Computed values

Calculations on WVS4 (Pmma) with r2SCAN+D3(BJ) yield a formation energy of -1.01 eV per atom.

Calculations on YRh3P (I4mm) with HSE06 (remark: doubtful: it includes the strain energy of another functional's geometry) yield a formation energy of -1.12 eV per atom.

Calculations on SrPdP (P-6m2) with OFR2 (remark: doubtful: it includes the strain energy of another functional's geometry) yield a formation energy of -1.05 eV per atom.

Calculations on WS3 (P6/mmm) with vdW-DF2 (remark: doubtful: it includes the strain energy of another functional's geometry) yield a formation energy of -0.20 eV per atom.

With r2SCAN, we obtain for Ta2W2VC5 (I4/mmm) a formation energy of -0.32 eV per atom.

With HSE06, we obtain for ordered Hf0.75Zr0.25MnRhGe (P-43m) a formation energy of -0.33 eV per atom.

Calculations on CrIr (P-6m2) with HSE06 (remark: doubtful: it includes the strain energy of another functional's geometry) yield a formation energy of 0.49 eV per atom.

Calculations on Cs2CaZn2Se4 (C2/m) with PET-OMAD-S+D3(BJ) (machine-learned potential) yield a formation energy of -1.22 eV per atom.

With PET-OMat-S (machine-learned potential), we obtain for ordered Zr0.5Ti0.5NbI6 (C2/m) (remark: doubtful: it includes the strain energy of another functional's geometry) a formation energy of -0.81 eV per atom.

With r2SCAN+SOC, we obtain for CaAu5GaGe (Imm2) (remark: doubtful: it includes the strain energy of another functional's geometry) a formation energy of -0.34 eV per atom.

Calculations on La3Pd2Sn4 (C2/m) with SOGGA (remark: doubtful: it includes the strain energy of another functional's geometry) yield a formation energy of -0.88 eV per atom.

With MACE-MPA-0 (machine-learned potential), we obtain for RbSnCl2I (P-1) a formation energy of -1.39 eV per atom.

With PET-OMat-S (machine-learned potential), we obtain for Mo2As3 (C2/m) a formation energy of -0.27 eV per atom.

With r2SCAN+SOC, we obtain for RhPdBi4 (P4/mmm) (remark: doubtful: it includes the strain energy of another functional's geometry) a formation energy of -0.11 eV per atom.

With PBEsol+D3, we obtain for BiInO3 (Pnma) (remark: doubtful: it includes the strain energy of another functional's geometry) a formation energy of -1.49 eV per atom.

With SCAN+rVV10, we obtain for ordered Ba0.5Ca0.5As (P-62m) (remark: doubtful: it includes the strain energy of another functional's geometry) a formation energy of -1.22 eV per atom.

Calculations on TiZn (P4/mmm) with r2SCAN yield a formation energy of -0.22 eV per atom.

With BLYP, we obtain for TiZr8 (P6/mmm) (remark: doubtful: it includes the strain energy of another functional's geometry) a formation energy of 0.04 eV per atom.

Calculations on Nb3Rh7 (C2/m) with LDA (remark: doubtful: it includes the strain energy of another functional's geometry) yield a formation energy of -0.47 eV per atom.

With r2SCAN, we obtain for Fe5Ni (C2/m) (remark: not the ground state; doubtful: it includes the strain energy of another functional's geometry) a formation energy of 0.27 eV per atom.

With r2SCAN, we obtain for Ag2SbTe2Se (Cmc21) a formation energy of -0.06 eV per atom.

Calculations on PbSnTe2 (R3m) with vdW-DF2 (remark: doubtful: it includes the strain energy of another functional's geometry) yield a formation energy of -0.28 eV per atom.

Calculations on YIrSi3 (I4mm) with PET-MAD-S 1.6 (machine-learned potential) yield a formation energy of -0.83 eV per atom.

With MACE-MPA-0 (machine-learned potential), we obtain for La3Pt2Cu4 (C2/m) a formation energy of -0.60 eV per atom.

Calculations on AgCoF4 (Cmmm) with HSE06 (remark: not the ground state) yield a formation energy of -1.91 eV per atom.

With SOGGA11, we obtain for ordered Ta0.5Nb0.5CoP (Pmn21) a formation energy of -0.87 eV per atom.

Calculations on BaCrP2O7 (P-1) with N12 (remark: doubtful: it includes the strain energy of another functional's geometry) yield a formation energy of -2.40 eV per atom.

Calculations on Cu4TiSiSe2Te4 (Cm) with r2SCAN yield a formation energy of -0.26 eV per atom.

Calculations on Li2SOH2 (Pmn21) with SevenNet-l3i5 (machine-learned potential) (remark: doubtful: it relaxed to a cell whose proportions differ from the given one's by over 8%) yield a formation energy of -1.10 eV per atom.

With HSE06, we obtain for Ca2MgWN4 (Pmn21) a formation energy of -0.99 eV per atom.

Calculations on ordered Zn0.5Cd0.5S0.25Te0.75 (Cmm2) with PBEsol yield a formation energy of -0.42 eV per atom.

With vdW-DF2, we obtain for Cu2Sn2P3Sb (C2) (remark: doubtful: it includes the strain energy of another functional's geometry) a formation energy of 0.06 eV per atom.